DFT results

crystal  space group  functional  linear birefringence  optical refractive index
SbAsO3  P21  r²SCAN, of the electrons alone  0.188  2.057